DFT results

Calculations on Bi_Y in bixbyite Y2O3 (on the Y site with 6 O neighbours at a mean 2.28 Å, net spin 1 μB at charge -3 and 0 μB at charge -4) with HISS (remark: one charge is never the lowest (negative U); it has rearranged away from the named sites; the same atoms are lower as another defect; the host also self-traps holes; such values missed their lab check) yield a full width at half maximum of the emission band at 0 K for hole capture at charge -4 of 0.46 eV.

Calculations on Pb_Zr in monoclinic ZrO2 (P2_1/c) (net spin 1 μB at charge -1 and 0 μB at charge -2) with r²SCAN (remark: one charge is never the lowest (negative U); the host also self-traps holes; such values missed their lab check) yield a full width at half maximum of the emission band at 0 K for hole capture at charge -2 of 0.51 eV.